Simulation summary

When F6 Fe1 Tl1 in R-3 is calculated with DFT (r2SCAN) (remark: doubtful), the mh* (harmonic average over directions) is 1.856 m_e.

We ran TASK on Cl4 Sb4 Se3 Te1 in P3m1 (under biaxial strain of -0.8% in the (0001) plane) and found that its calculated Eg^dir is 1.962 eV.

When Ge2 Si1 in I4/mmm (initial symmetry I4/mmm) is calculated with TM, the electronic density of states near the Fermi level (within about 0.2 eV) is 0.411 states/eV per atom and the mean magnitude of the group velocity on the Fermi surface is 12.08 10⁵ m/s.

When B20 CrGe in P213 is calculated with DFT-PBEsol, the heat of formation is -0.05 eV per atom.

When BaPdP2 in Cmcm is calculated with DFT-PBEsol, the V/N is 20.3 Å^3/atom.

We ran hybrid DFT (HSE06) on Ca1 Fe1 O1 Se1 in P2_1 and found that its a is 3.898 Å, its b lattice parameter is 5.947 Å, its c-axis lattice parameter is 6.932 Å, its theoretical density is 4.112 g/cc, its mean nearest-neighbour (NN) spacing is 2.185 Å and its β (conventional cell) is 106.3 degrees.

We ran DFT (r2SCAN) on C10H8Cl2CuI2N2 in P-1 (under uniaxial strain of +1% in the [100] direction) (remark: doubtful: the result may have an error that comes from the set-up or the analysis) and found that its CBM effective mass is 4.30 m_e.

When epsilon-triiron nitride is calculated with MS1, the calculated bandgap energy is 0.00 eV.

We ran AM05 on AlBiO3 in C2/m (+2% biaxial strain in the (001) plane) and found that its strain energy Es is 4.918 meV atom⁻¹ and its avg. in-plane stress (+ = tension) is 3.229 GPa.

We ran DFT (r2SCAN) on Co5 Mn2 Pt1 in P4mm (under biaxial strain of +1% in the (110) plane) and found that its calculated bandgap energy is 0.00 eV.

When rock salt neptunium monophosphide is calculated with PBEsol+SOC, the total magnetic moment per atom is 1.48 μB/atom.

We ran DFT-PBEsol on AgCdAsS4 in I-4 and found that its V/N is 24.3 Å^3/atom.